DFT results

crystal & case & functional & remark & bond length H-P (at the defect, 64-site cell, one k-point) [Å] \\
\hline
cubic CdTe & H–P defect pair (Hᵢ–P_Te), charge state 0, C_3v symmetry & RPBE at r2SCAN's lattice & the structure may be metastable in r2SCAN & 1.433 \\